We ran hybrid DFT (HSE06) on a defect pair of Al-site B and Al-site B (B_{Al}–B_{Al}) in aluminum nitride (AlN) (charge -1, spin 1/2, about C1 symmetry, nucleus: Al with 4 N at 1.90 to 1.96 Å, 3.06 Å from the atom with the most spin) (remark: this charge is never the stable one; the isotropic part lacks core polarization) and found that its smallest-magnitude principal value of the ²⁷Al hyperfine tensor is 28.0 MHz, its intermediate-magnitude principal value of the ²⁷Al hyperfine tensor is 28.6 MHz and its largest-magnitude principal component of A(²⁷Al) is 33.5 MHz.